First-principles data

Formula & Space group & Method & Density of states N(E) averaged over approximately EF ± 0.2 eV [states/eV per atom] & Near-EF spin polarization [%] & Maximum site-projected spin moment [μ_B] \\
\hline
Mn2AlP2 & Cmmm & r2SCAN meta-GGA & 0.561 & 12.31 & 2.775 \\